Calculated properties

Calculations on a defect pair of the hydrogen interstitial and a native oxygen interstitial in monoclinic gallium(III) oxide (net magnetization 1 μB (q = +2), 0 μB (q = +1)) with DD-r²SCAN (remark: the pair isn't bound at some charges; the host also self-traps holes; such barriers missed their lab check, and real ones can be far lower) yield a classical capture barrier from the configuration-coordinate curves (hole capture at charge +1) of 0.00 eV and a Marcus capture barrier (hole capture at charge +1) of 0.00 eV. Calculations on a C atom (in C13H17HfO; bonded to 3 H and O) of reacted Hf(MeCp)2Me(OMe) (split into C13H17HfO (on O) and CH3 (on Cu)) on clean (111)-oriented Cu₂O surface (at a coverage of 0.81/nm²) with r²SCAN+rVV10 (remark: another termination may be more stable; the surface is metastable, as it has a lower form; includes a rearrangement of the slab; other products may be lower) yield a bond length C-H of 1.10 Å, a bond length C-O of 1.40 Å and a height above the adsorbate-free surface's top heavy atom of 2.3 Å. With PBEsol ΔSCF on HSE06 geometries, we obtain for a Ga atom (bonded to 3 O at 1.81 to 1.91 Å and 1 Ga at 2.44 Å; 2.2 Å from the defect's centre; 6.6 Å into the amorphous InGa3Zn2O8 from the other interface) at an O vacancy with added 2 H (charge +2; 5.9 Å into the amorphous InGa3Zn2O8 from the interface) in a stack of a-HfO₂/a-InGa₃Zn₂O₈ stack (remark: atoms' shifts narrowly missed their lab check; one small model of the interface; includes a wider rearrangement of the stack; atoms move off their sites; the passivant doesn't stay bonded at the defect) a core-level Ga 2p binding-energy shift (relative to the same atom without the defect) of -0.21 eV, an initial-state part of the Ga 2p shift (relative to the same atom without the defect) of 0.33 eV and a final-state (screening) part of the Ga 2p shift (relative to the same atom without the defect) of -0.54 eV. With G0W0@ωB97X-D3(BJ)//ωB97X-D3(BJ), we obtain for gaseous CHF2 (name: difluoromethyl radical) (remark: not checked against measurements) a binding energy of occupied level 1 (counted from the highest, with levels of like energy grouped) of 10.1 eV, a binding energy of occupied level 2 (counted from the highest, with levels of like energy grouped) of 15.4 eV, a binding energy of occupied level 3 (counted from the highest, with levels of like energy grouped) of 15.8 eV, a binding energy of occupied level 4 (counted from the highest, with levels of like energy grouped) of 16.0 eV, a binding energy of occupied level 5 (counted from the highest, with levels of like energy grouped) of 16.8 eV and a binding energy of occupied level 6 (counted from the highest, with levels of like energy grouped) of 17.7 eV. Calculations on the gas-phase abstraction reaction Al(CH₃CH(CH₃)O)(CH₃)₂ + H → Al(CH₃C(CH₃)O)(CH₃)₂ + H₂ with PW6B95-D3(BJ)//ωB97X-D3(BJ) yield a reaction enthalpy at 298 K of -55.2 kJ/mol. Calculations on rearranged NH₂/NH-terminated amorphous Si₃N₄ after replacement of 3.4 NH₂/nm² with F (1.16 nm² surface cell) with HSE06//r²SCAN+rVV10 (remark: a rebuilt layer, which a real surface needn't reach; one patch of a glass that a learned potential made; the starting surface has a lower form) yield a lowest unoccupied level of the slab's upper half (relative to vacuum) of -1.47 eV. Calculations on CH₃CH₂O adsorbed on Rh(111) already carrying 3.0 CH₂CHCH₂ adsorbates per square nanometre (surface cell area 1.01 nm²) with optB88-vdW//rev-vdW-DF2 (remark: the same calculation in rev-vdW-DF2 missed its lab check on clean surfaces) yield a formation energy (against CH4(g), H2O(g) and H2(g)) of 1.26 eV and a change in adsorption energy from the clean surface (positive if weaker) of 0.16 eV. With HSE06 on r²SCAN geometries, we obtain for an O atom (bonded to 3 Ga at 1.83 to 1.92 Å) in amorphous ternary oxide containing gallium and zinc in a mole ratio of 1 to 1 (quenched sample no. 8, free of defects) (remark: such values missed their lab check; a learned potential made the glass) a quadrupole coupling C_Q of ¹⁷O of 5.33 MHz. With DFT-LDA, we obtain for rocksalt-structured Al₀.₆₇Sc₀.₃₃N with 2.08% of its cation sites taken by Zn and 2.08% by Ti (cell and ions relaxed to zero stress, single Al₃₀Sc₁₆TiZnN₄₈ SQS cell) (remark: the same calculation in r2SCAN+rVV10 missed its lab check) an energy relative to the wurtzite phase of 5.1 meV per formula unit. Calculations on a C atom (in C2H6Al; bonded to 3 H and Al, and to Pd of the surface) of the adsorbed product of the step AlMe3 → AlMe2* + Me* on adsorbate-free Pd (111) facet (at a coverage of 0.95/nm²) with PBEsol ΔSCF on r²SCAN+rVV10 geometries (remark: its lab check passed, but had no case like this; the product may have lower forms) yield a core-level C 1s binding energy (from the Fermi level, calibrated to one measured line) of 283.46 eV. With HISS, we obtain for a Si dangling bond (backed by two Si and one Ge, a model of the Pb1 centre) near the interface of SiO₂ layer on Si₀.₇₅Ge₀.₂₅(001) strained to match silicon in-plane (1.0 Å into the Si0.75Ge0.25 from interface 1, total charge 0, reaction: Si-H + NH3 → Si-NH2 + H2) (remark: one path at one site in one model; the bonds that change differ from those named; an end point may not be fully relaxed; the path dips below its start; not checked against measurements) a forward barrier of 2.00 eV and a reaction energy (final less initial state) of 0.17 eV. Calculations on the ligand transfer F* + SiCl4 → Cl* + SiFCl3, which hands Cl to a top Hf atom (originally bonded to 6 F; already with 2 Cl in place of as many F) on HfF₄(100) (1.52 nm² surface cell) with HSE06-D3(BJ)//r²SCAN+rVV10 (remark: r2SCAN+rVV10 missed its lab check on barriers) yield an activation barrier (from the adsorbed state) of 1.40 eV, a transition-state energy (relative to the separated reactants) of 0.96 eV and an overall barrier (largest rise from any state to a later one, desorption included) of 1.40 eV. Calculations on a Ti atom (in Cl3Ti; bonded to 3 Cl, and to 3 Ir of the surface) of the adsorbed product of the step TiCl4 → TiCl3* + Cl* on adsorbate-free Ir (111) facet (at a coverage of 0.98/nm²) with PBEsol ΔSCF on r²SCAN+rVV10 geometries (remark: not checked against measurements; the product may have lower forms; less sure for a transition metal in a compound) yield a core-level Ti 2p3/2 binding-energy shift (relative to Ti bonded to 4 Cl in gaseous TiCl4, after adding the adsorbate-free surface's work function) of -3.85 eV. With finite-field PBEsol, we obtain for those unreacted O-H bonds that were held in place (3 per cell) around the step O-H* + O-SiH2(NHtBu)* → (O)2SiH2* + tBuNH2 (earlier: SiH2(NHtBu)2 binds at O-H and loses NHtBu as tBuNH2) on amorphous InGaZnO₄ surface with 6.9 OH groups per nm² (cell area 1.2 nm²) (remark: not checked against measurements; one small patch, and a learned potential made the glass; each bond is taken as a local mode) a summed infrared intensity of their stretches (before the step, field normal to the surface) of 32 km/mol. Calculations on the decomposition of surface-bound CH₃CH(CH₃)OH to surface-bound CH₃CH(CH₂)OH and H on Mo(110) with 5.3 coadsorbed I atoms per nm² (surface cell area 1.12 nm²) with harmonic transition-state theory on r²SCAN+rVV10//rev-vdW-DF2 (remark: the same calculation in rev-vdW-DF2 missed its lab check on clean surfaces' barriers; the barrier may be too high, as the path starts above the reactants' lowest state; may be too fast, as any rise to the separated fragments isn't counted) yield a log10 of the forward rate constant in s⁻¹ (200 °C) of 0.9, a log10 of the forward rate constant in s⁻¹ (300 °C) of 2.9, a log10 of the forward rate constant in s⁻¹ (400 °C) of 4.3 and a log10 of the reaction probability per collision from the gas (300 °C, if the layer doesn't block it) of -6.8. Calculations on the reaction Ni(CH2CHCH2)(Cp)* → Ni(CH2CHCH)(Cp)* + H* on Ni/Si-terminated NiSi(111) precovered with 2.6 H per nm² (surface cell area 1.16 nm²) with harmonic transition-state theory on optB88-vdW//rev-vdW-DF2 (remark: the same calculation in rev-vdW-DF2 missed its lab check on clean surfaces' barriers; the surface itself rearranges; the layer rearranges into a higher form than its reference, and a lower one may exist; may be too fast, as any rise to the separated fragments isn't counted) yield a log10 of the reaction probability per collision from the gas (300 °C, if the layer doesn't block it) of -4.4. With DD-PBE0 on HSE06 geometries, we obtain for a defect pair of magnesium at the aluminum position and scandium at the aluminum position in aluminum nitride (charge 0, spin 1/2, about Cs symmetry, nucleus: Al with 4 N at 1.87 to 1.90 Å, 1.9 Å from the atom with the most spin) (remark: the isotropic part lacks core polarization) an isotropic ²⁷Al hyperfine coupling a of -24.2 MHz and an axial ²⁷Al hyperfine coupling b (A∥ = a + 2b) of 0.83 MHz. Calculations on the reaction Ru(EtCp)(dmpd)* → Ru(cyclo[C(CHCH3)CHCHCHCH])(dmpd)* + H* on Ru(0001) precovered with 7.5 CO per nm² (1.59 nm² cell, dmpd: 2,4-dimethylpentadienyl) with harmonic transition-state theory on optB88-vdW//rev-vdW-DF2 (remark: the same calculation in rev-vdW-DF2 missed its lab check on clean surfaces' barriers; any barrier to entering the layer is left out; may be too fast, as any rise to the separated fragments isn't counted) yield a log10 of the reaction probability per collision from the gas (300 °C, if the layer doesn't block it) of 0.0. Calculations on the aqueous Si(OH)₂F-OSi(OH)₃ + F⁻ reaction (Si–O cleavage, SiO₂ cluster model) (6 additional explicit H₂O, etchant at 1 mol L⁻¹, associative reaction path) with r²SCAN-D4/SMD//B3LYP-D4 (remark: this method missed its lab check) yield a Gibbs energy of the reactant complex relative to the separated reactants (25 °C) of -26.6 kJ/mol, a Gibbs energy of the first transition state relative to the separated reactants (Si-F forms, 25 °C) of 2.8 kJ/mol, a Gibbs energy of the intermediate relative to the separated reactants (adduct, 25 °C) of -23.1 kJ/mol, a Gibbs energy of the second transition state relative to the separated reactants (Si-O breaks, 25 °C) of 31.0 kJ/mol and a Gibbs energy of the product complex relative to the separated reactants (25 °C) of -14.9 kJ/mol. With RPBE//rev-vdW-DF2, we obtain for the elementary step *Si₃H₈ → *SiH₃SiHSiH₃ + *H on tetragonal-phase MoSi₂(110) with mixed Mo/Si termination (remark: it probably has a faster way to split) an energy of the transition state relative to the gas-phase reactant of -1.50 eV. Calculations on a Zn atom (bonded to 4 O at 1.84 to 2.09 Å) in amorphous Ga-Zn oxide (Ga:Zn = 2:1) (defect-free, quenched sample 6) with r2SCAN meta-GGA (remark: such values missed their lab check; a learned potential made the glass; the sign means little, as η is near 1) yield a quadrupole coupling C_Q of ⁶⁷Zn of 28.7 MHz and a field-gradient asymmetry η of 0.95. With LAK on r²SCAN geometries, we obtain for a Ga atom (with a share of the trapped electrons; neighbours O at 1.87, 1.88 and 1.91 Å; nearest metal In at 2.58 Å; 2.49 Å from the defect) at interstitial H (charge -1; as a hydroxyl; nearest metals Zn at 2.4 Å, Ga at 2.5 Å, Ga at 2.5 Å, Ga at 2.6 Å and Zn at 3.3 Å) in amorphous In-Ga-Zn-O (In:Ga:Zn = 2:1:3) (remark: such values missed their lab check; a learned potential made the glass; metals trap two of the electrons, and in HSE06 such forms are almost never as stable as charge +1; includes a lasting rearrangement of the glass; the sign means little, as η is near 1) a quadrupole coupling C_Q of ⁷¹Ga of -16.4 MHz and a field-gradient asymmetry η of 0.85. Calculations on a defect pair of chlorine at the oxygen position and lanthanum at the zirconium position in monoclinic zirconium dioxide (charge +1, spin 1/2, on the O site with 3 Zr at a mean 2.09 Å, about C1 symmetry, nucleus: O with 4 Zr at 2.17 to 2.28 Å, 2.8 Å from the atom with the most spin) with HSE06 hybrid DFT (remark: this charge is never the stable one) yield a net p spin on the atom (in its PAW sphere) of 0.020 electrons. With RPBE//rev-vdW-DF2, we obtain for CO-precovered (3.0 nm⁻²), Si-terminated Mo₃Si(110) with adsorbed SiH₃Cl (surface cell area 1.35 nm²) (remark: the same calculation in rev-vdW-DF2 missed its lab check on clean surfaces) an adsorption energy (negative if bound) of -0.78 eV and a change in adsorption energy from the clean surface (positive if weaker) of 0.11 eV.